Simulation summary

1. triclinic Al2Tc [No. 2]: DFT-r2SCAN atomic volume 14.2 Å^3/atom
2. zeta-Ta4C3: DFT-PBE atomic volume 12.4 Å^3/atom
3. Cs3CuS2 [R-3c]: r2SCAN+rVV10 atomic volume 37.9 Å^3/atom
4. orthorhombic UThB8 [No. 65]: DFT-PBE atomic volume 10.3 Å^3/atom
5. CsMn4AsS3 [Amm2]: DFT-r2SCAN atomic volume 28.1 Å^3/atom
6. LiInHfO4 [Imma]: DFT-r2SCAN atomic volume 12.9 Å^3/atom
7. tetragonal InCuBr4 [No. 82]: DFT-PBE atomic volume 36.7 Å^3/atom
8. CsTmO2 [P63/mmc]: DFT-r2SCAN atomic volume 17.8 Å^3/atom
9. orthorhombic Ir3Ru3Th2B4 [No. 44]: DFT-r2SCAN atomic volume 13.6 Å^3/atom
10. orthorhombic CrNaCl3 [No. 62]: r2SCAN+rVV10 atomic volume 21.1 Å^3/atom
11. cubic SrFeO3 [Pm-3m]: PBE+U atomic volume 11.8 Å^3/atom
12. BaNiF2 [Fm-3m], no spin: DFT-PBE atomic volume 16.6 Å^3/atom
13. triclinic Pt3Cs2Te2O12 [No. 2]: DFT-r2SCAN atomic volume 18.8 Å^3/atom
14. triclinic NbXeBr5 [No. 2]: r2SCAN+rVV10 atomic volume 34.6 Å^3/atom
15. orthorhombic AuGdCe [No. 62]: DFT-r2SCAN atomic volume 28.0 Å^3/atom
16. triclinic ThCo2SrO6 [No. 1]: r2SCANh atomic volume 11.3 Å^3/atom